Simulation summary

Li2SrSiO4 (P3121), temperature: 900, bands: hse06, doping: 19
functional: Boltzmann transport with scattering in proportion to the density of states (r2SCAN's bands fitted to HSE06's, with spin-orbit coupling)
thermopower at n = 10¹⁹ cm⁻³ and T = 900 K with a scattering rate proportional to the density of states: -329 uV/K
thermopower at 900 K for 10¹⁹ cm⁻³ hole doping with a scattering rate proportional to the density of states: 628 uV/K

orthorhombic Mg(N₃)₂ (magnesium azide) (Fddd, #70)
functional: r2SCAN with independent particles and HSE06's gap, where absorption reaches 1 per μm
remark: by direct transitions alone, 0.11 eV above the indirect gap
photon energy at which the absorption coefficient reaches 1 μm⁻¹: 5.77 eV

rhombohedral GaAlO₃ (R3̄, #148)
functional: r2SCAN
V/N: 9.1 Å³ per atom

Ta3O8 (Pmc21)
functional: HSE06
computed E_gap: 0.00 eV